formula, symmetry, case, functional, result
FeBrCl, Pmm2, -, r2SCAN+rVV10, density 3.61 g/cm³; energy above competing phases 69 meV/atom; cohesive energy 3.43 eV/atom
antifluorite lithium selenide, Fm-3m, (111)-oriented surface, r2SCAN+rVV10, ionization potential 4.7 eV